DFT results

I$_{2}$La$_{2}$O$_{8}$Sb$_{3}$Y (#107); r2SCAN meta-GGA; E$_{f}$ -2.46 eV/atom
N$_{7}$Sc$_{6}$Y (#71); DFT (PBEsol); E$_{f}$ -2.01 eV/atom
Pd9ZnBi2 (P4/mmm); r2SCAN meta-GGA; E$_{f}$ -0.29 eV/atom
MgLaPt (P4/nmm); MACE-MPA-0 (machine-learned potential); E$_{f}$ -0.88 eV/atom
β-NaFeO2-type MgN$_{2}$Sn; DFT-LDA (remark: doubtful: it includes the strain energy of another functional's geometry); E$_{f}$ -0.76 eV/atom
Ca$_{2}$GeS$_{4}$ (#70); TM (remark: doubtful: it includes the strain energy of another functional's geometry); E$_{f}$ -1.45 eV/atom
Nb2N3 (Pnma); r2SCAN meta-GGA; E$_{f}$ -1.13 eV/atom
AgS$_{6}$Ti$_{3}$ (#148); DFT (PBEsol); E$_{f}$ -1.24 eV/atom
delta′-SrSiO3 (P21/c); HSE06 hybrid DFT; E$_{f}$ -3.10 eV/atom [expt.: SrSiO3 (C2/c): formation enthalpy -1633.9 kJ/mol (298 K)]
Fe6PdNi5 (Cmmm); r2SCAN meta-GGA; E$_{f}$ -0.09 eV/atom
ordered Sr$_{0.5}$Ca$_{0.5}$CuAs (#164); r2SCAN meta-GGA; E$_{f}$ -0.95 eV/atom
BaBiCuS$_{3}$ (#63); optPBE-vdW; E$_{f}$ -1.09 eV/atom